| compound | symmetry | theory | remark | enthalpy of formation [eV per atom] |
|---|---|---|---|---|
| NbZrSTe<sub>3</sub> | P3m1 | optB88-vdW | doubtful: it includes the strain energy of another functional's geometry | -0.82 |
| Hf4Zn2Sn5 | P2/m | r²SCAN-L | doubtful: it includes the strain energy of another functional's geometry | -0.12 |
| Ge<sub>2</sub>W | I4/mmm | r2SCAN | - | 0.13 |
| HfSnSe<sub>4</sub> | Imm2 | rev-vdW-DF2 | - | -0.80 |
| V2NiAl2B2 | Cmmm | OFR2 | doubtful: it includes the strain energy of another functional's geometry | -0.63 |
| Ge2TiSe2Te2 | C2/m | LDA | doubtful: it includes the strain energy of another functional's geometry | -0.26 |
| SbGa<sub>5</sub>N<sub>5</sub>As | P3m1 | PET-OMAD-S (machine-learned potential) | doubtful: it includes the strain energy of another functional's geometry | -0.41 |
| Hf<sub>2</sub>TaS<sub>5</sub>Te | P3m1 | rMS-RPBEl | doubtful: it includes the strain energy of another functional's geometry | -1.13 |